DFT results

PBEsol+SOC predicts that cubic intermetallic PdCd in Pm-3m, #221 (on the lattice of PdIn) (remark: doubtful) has an avg. Fermi velocity v_F of 7.640 10⁵ m/s.